{"compound": "Fe2Mg", "space_group": "No. 194", "method": "SCAN+rVV10", "D(E) averaged from about 0.4 eV below to about 0.4 eV above E_F [states/eV per atom]": 0.798, "spin polarization around the Fermi energy [%]": -52.06, "maximum site-projected spin moment [μ_B]": 2.667}